Task: estimate the r2SCAN+SOC result for RhPt8Pd2(100) (space group C2/m) (20.3 Å slab).
Answer: E_vac − EF 5.0 eV